Calculated properties

An O atom (bonded to 2 In, 1 Ga and 1 Zn at 1.87 to 2.39 Å) in amorphous InGaZnO4 with a low mass density of 5.24 g cm⁻³ (quenched, defect-free, sample ID 6) was studied in HSE06 on r2SCAN geometries (remark: such values missed their lab check; a learned potential made the glass), where its quadrupole coupling C_Q of ¹⁷O equals -3.83 MHz.